| formula | space group | functional | result |
|---|---|---|---|
| CaMgP2O7 | P-1 | r2SCAN | Ca a-axis RMS displacement at 298 K 0.112 Å; Ca rms displacement from equilibrium along b, ⟨u_b²⟩^(1/2), at 298 K 0.082 Å; root-mean-square displacement of calcium along the c axis at 298 K 0.113 Å; Mg a-axis RMS displacement at 298 K 0.076 Å; Mg rms displacement from equilibrium along b, ⟨u_b²⟩^(1/2), at 298 K 0.084 Å; root-mean-square displacement of magnesium along the c axis at 298 K 0.083 Å |
| MnP-type PdGe | Pnma | r2SCAN | Pd a-axis RMS displacement at 298 K 0.075 Å; Pd rms displacement from equilibrium along b, ⟨u_b²⟩^(1/2), at 298 K 0.089 Å; root-mean-square displacement of palladium along the c axis at 298 K 0.076 Å; Ge a-axis RMS displacement at 298 K 0.079 Å; Ge rms displacement from equilibrium along b, ⟨u_b²⟩^(1/2), at 298 K 0.079 Å; root-mean-square displacement of germanium along the c axis at 298 K 0.079 Å |
| Cd3 Sb3 Tl2 | #12 | r²SCAN+rVV10 | Cd a-axis RMS displacement at 298 K 0.173 Å; Cd rms displacement from equilibrium along b, ⟨u_b²⟩^(1/2), at 298 K 0.154 Å; root-mean-square displacement of cadmium along the c axis at 298 K 0.156 Å; Tl a-axis RMS displacement at 298 K 0.200 Å; Tl rms displacement from equilibrium along b, ⟨u_b²⟩^(1/2), at 298 K 0.186 Å; root-mean-square displacement of thallium along the c axis at 298 K 0.197 Å |
| Ba3In2P4 | C2/c | r²SCAN+rVV10 | P a-axis RMS displacement at 298 K 0.101 Å; P rms displacement from equilibrium along b, ⟨u_b²⟩^(1/2), at 298 K 0.093 Å; root-mean-square displacement of phosphorus along the c axis at 298 K 0.114 Å |